Simulation summary

trigonal Te (P3121), I substituting for Te, 1 in 27 / LDA (remark: doubtful: it includes the strain energy of another functional's geometry) / substitution energy: -0.23 eV